B2 MgTl by PET-OMAD-S (machine-learned potential) => K0 38 GPa